DFT results

Q: What does r2SCAN, static, by perturbation theory give for Be2 Br1 Cl2 Cs1 I3 Li1 (P1)?
A: The static d for like polarisations in the best direction is 3.78 pm/V and the powder's static d is 1.82 pm/V.

Q: What does r2SCAN, static, by perturbation theory give for Na1 O6 Pb1 V1 Zr1 (R3m)?
A: The static d for like polarisations in the best direction is 30.91 pm/V and the powder's static d is 16.99 pm/V.